| Crystal | Symmetry | Method | Result | experiment |
|---|---|---|---|---|
| hcp In | - | GGA-PBEsol | theoretical density 7.389 g/cm³; mean nearest-neighbor separation 3.274 Å; lattice constant a 3.361 Å; unit-cell parameter c 5.275 Å; mean distance d_avg of the 12 nearest atoms from the In site 3.318 Å | In (distorted ccp, I4/mmm): density = 7.31 g/cm³ |
| Hg2SeTe | R3m | GGA-PBE | theoretical density 7.457 g/cm³; mean nearest-neighbor separation 2.756 Å; lattice constant a 4.577 Å; mean distance d_avg of the 4 nearest atoms from the Hg site 2.802 Å | - |
| Tl4O3 | P21/m | PBE+D3(BJ) | theoretical density 10.34 g/cm³; mean nearest-neighbor separation 2.384 Å; lattice constant a 7.637 Å; lattice parameter b 3.515 Å; unit-cell parameter c 10.96 Å; angle β between the conventional lattice vectors a and c 109.2 deg | - |
| CdGeAs2 | Aem2 | GGA-PBE | theoretical density 5.253 g/cm³; mean nearest-neighbor separation 2.503 Å; lattice constant a 8.510 Å; lattice parameter b 8.485 Å; unit-cell parameter c 11.73 Å | CdGeAs2 (I-42d): density = 5.6 g/cm³ (crystalline state) |